Calculated properties

Calculations on cyclo-CH(CH₂CH₃)CH₂CH₂CH₂CH₂_ads at the Ni(111) surface with rev-vdW-DF2 (remark: this method missed its lab check) yield an adsorbate binding energy (negative = attractive) of -0.73 eV and a formation energy w.r.t. CH₄(g) + H₂(g) of 3.90 eV.

With r2SCAN+rVV10, we obtain for TaCl₅ on θ-TaN(0001) carrying a complete NH overlayer in the lattice sites of the next N layer (coverage 1.12 per nm², intact) (remark: not checked against measurements; an idealized termination) an electronic adsorption energy ΔE_ads, exothermic negative of -0.84 eV.

With HSE06-D3//r2SCAN+rVV10, we obtain for Mo(C₆H₆)₂ on hydroxylated monoclinic HfO₂(-111) with 2.3 terminal and 2.3 bridging OH per nm² (coverage 0.76 per nm², intact) (remark: not checked against measurements) an electronic adsorption energy ΔE_ads, exothermic negative of -0.96 eV.

Calculations on Zn(C₂H₅)₂* on C₂H₅-precovered Mo(110), 3.6 C₂H₅ nm⁻² (1.12 nm² cell) with r2SCAN+rVV10//rev-vdW-DF2 (remark: the same calculation in rev-vdW-DF2 missed its lab check on clean surfaces; the layer rearranges into a higher form than its reference, and a lower one may exist; an adsorbed state may be short-lived) yield an adsorbate binding energy (negative = attractive) of -1.56 eV.

With rev-vdW-DF2, we obtain for surface-bound NH₃ on IrSi (011) in the b < a < c axis setting, Si-terminated (remark: this method missed its lab check) an adsorbate binding energy (negative = attractive) of -1.26 eV.

Calculations on COS on clean NiAl(110) (coverage 1.08 per nm², intact) with vdW-DF2 (remark: the same calculation in r2SCAN+rVV10 missed its lab check; at best metastable, as a reacted form is lower in r2SCAN+rVV10) yield an electronic adsorption energy ΔE_ads, exothermic negative of -0.26 eV.

With r2SCAN+rVV10, we obtain for SeEt2 adsorbed on bare Cu(111) (coverage 1.14 per nm², intact) (remark: this method missed its lab check) an electronic adsorption energy ΔE_ads, exothermic negative of -1.28 eV.

Calculations on AsH₃ on the siloxane-terminated α-quartz SiO₂(0001) surface (coverage 0.70 per nm², intact) with r2SCAN+rVV10 (remark: not checked against measurements) yield an electronic adsorption energy ΔE_ads, exothermic negative of -0.17 eV.

Calculations on OH adsorbed on chlorinated rutile TiO₂(110) with 2.6 terminal and 2.6 bridging Cl per nm² (coverage 0.87 per nm², intact) with HSE06-D3//r2SCAN+rVV10 (remark: not checked against measurements; depends on the slab's thickness; a bond of the surface opens) yield an electronic adsorption energy ΔE_ads, exothermic negative of -2.19 eV.

Calculations on HNEt2 adsorbed on bare TiN(100) (coverage 0.86 per nm², intact) with rev-vdW-DF2 (remark: the same calculation in r2SCAN+rVV10 missed its lab check) yield an electronic adsorption energy ΔE_ads, exothermic negative of -1.02 eV.

With r2SCAN+rVV10//rev-vdW-DF2, we obtain for SiHI₃ on the Si-terminated (111) surface of CoSi₂ (remark: the same calculation in rev-vdW-DF2 missed its lab check) an adsorbate binding energy (negative = attractive) of -0.66 eV and an energy of formation from HI(g), SiH₄(g) and H₂(g) of -2.77 eV.

With RPA+rSE@PBEsol//r2SCAN+rVV10, we obtain for AlMe3 adsorbed on amorphous Si3N4 with 4.3 NH2 and 4.3 NH per nm² (coverage 0.86 per nm², intact) (remark: not checked against measurements; one small patch, and a learned potential made the glass; counts from the monomer, though the vapour can be largely dimers; the surface is metastable, as it has a lower form) an electronic adsorption energy ΔE_ads, exothermic negative of -1.59 eV.

With HSE06-D3//r2SCAN+rVV10, we obtain for AlCl₃-adsorbed hydroxylated m-ZrO₂ (-111) surface, 4.5 bridging OH groups/nm² (coverage 0.75 per nm², intact) (remark: not checked against measurements; counts from the monomer, though the vapour can be largely dimers; a bond of the surface opens) an electronic adsorption energy ΔE_ads, exothermic negative of -4.07 eV.

With HSE06-D3//r2SCAN+rVV10, we obtain for ZrBr₄ on the hydroxylated (0001) face of alpha-phase Al₂O₃ bearing 15.3 bridging OH nm⁻² (coverage 0.73 per nm², intact) (remark: not checked against measurements) an electronic adsorption energy ΔE_ads, exothermic negative of -3.16 eV.

With RPBE//rev-vdW-DF2, we obtain for CH₂NH adsorbate on the silicon-terminated (111) face of TiSi₂ in the C54 structure (remark: the same calculation in rev-vdW-DF2 missed its lab check) an adsorbate binding energy (negative = attractive) of -0.98 eV and an energy of formation from CH₄(g), NH₃(g) and H₂(g) of 1.48 eV.

Calculations on surface-bound PtCl₂(CO)₂ on PtSi (011) in the b < a < c axis setting, Si-terminated with optB88-vdW//rev-vdW-DF2 (remark: the same calculation in rev-vdW-DF2 missed its lab check; a pose with a barely broken bond is lower; some starts fell apart, so it may be short-lived) yield an adsorbate binding energy (negative = attractive) of -1.81 eV and a formation energy referenced to solid Pt and gas-phase CH₄, H₂O, HCl and H₂ of 2.29 eV.

Calculations on a substrate-free MoS₂ monolayer with sulfur vacancies on 1/16 of its top-face S sites and adsorbed SiCl₄ (coverage 0.72 per nm², intact) with rev-vdW-DF2//r2SCAN+rVV10 (remark: not checked against measurements) yield an electronic adsorption energy ΔE_ads, exothermic negative of -0.41 eV.

With optB88-vdW//rev-vdW-DF2, we obtain for cyclo[C(C(CH₂)(CH₃))CHCHC(CH₃)CHCH]* on Ru(0001) (remark: the same calculation in rev-vdW-DF2 missed its lab check) an adsorbate binding energy (negative = attractive) of -3.63 eV and a formation energy w.r.t. CH₄(g) + H₂(g) of 6.22 eV.

With r2SCAN+rVV10, we obtain for MeCHO adsorbed on bare Co(0001) (coverage 1.19 per nm², intact) (remark: this method missed its lab check) an electronic adsorption energy ΔE_ads, exothermic negative of -1.24 eV.

Calculations on CF₃ on Si(100)-(2×1) where every dimer carries one OH on one atom and one H on the other, the OH always on the same side of the row (coverage 0.85 per nm², intact) with rev-vdW-DF2//r2SCAN+rVV10 (remark: not checked against measurements; at best metastable, as a reacted form is lower in r2SCAN+rVV10; a bond of the surface opens) yield an electronic adsorption energy ΔE_ads, exothermic negative of -0.92 eV.

With ωB97M-V//r2SCAN+rVV10, we obtain for SiH₃(NiPr₂) on AlN(0001) where each top Al atom carries either NH₂ (three in four) or NH₃ (one in four) (coverage 1.00 per nm², intact) (remark: not checked against measurements; the slab has an unscreened polarization field) an electronic adsorption energy ΔE_ads, exothermic negative of -0.62 eV.

Calculations on butanal adsorbed on bare monoclinic WO3(001) (coverage 0.92 per nm², intact) with r2SCAN+rVV10 yield an electronic adsorption energy ΔE_ads, exothermic negative of -1.42 eV.

Calculations on TiCl₄ on the bare gold (111) surface (coverage 0.86 per nm², intact) with vdW-DF2 (remark: the same calculation in r2SCAN+rVV10 missed its lab check; the real surface's reconstruction is left out) yield an electronic adsorption energy ΔE_ads, exothermic negative of -0.45 eV.

Calculations on H2S adsorbed on bare β-Mo2N(001) (coverage 0.69 per nm², intact) with r2SCAN+rVV10 (remark: this method missed its lab check; the surface is metastable, as it has a lower form; at best metastable, as a reacted form is lower in r2SCAN+rVV10; a bond of the surface opens) yield an electronic adsorption energy ΔE_ads, exothermic negative of -1.04 eV.